Calculated properties

A Zn atom (bonded to 5 O at 1.88 to 2.46 Å) in amorphous InGaZnO4 of low density (4.75 g/cm³) (defect-free, quenched sample 2) was studied in r2SCAN (remark: such values missed their lab check; a learned potential made the glass), where its quadrupole coupling C_Q of ⁶⁷Zn equals -28.3 MHz and its field-gradient asymmetry η equals 0.47.